Simulation summary

Q: What does r2SCAN+rVV10 give for the reaction Zr-O + NH3 → Zr-NH2 + H-O of one molecule with one Zr-O bond in Zr2Al2O7 with an amorphous structure (representative Zr–O bond of 2.17 Å, attacked Zr 8-coordinated by O, leaving O bonded to 1 Al and 2 Zr at 97° and 112° to the bond, transition state) (remark: a learned potential made the glass; other bonds change too; the attacked bond doesn't fully break)?
A: The net Bader charge of the zirconium atom under attack is 2.63 e, the Bader charge of the leaving oxygen is -1.42 e, the net Bader charge on the reacting molecule's N is -1.46 e and the net atomic charge of the transferred H from Bader analysis is 0.61 e.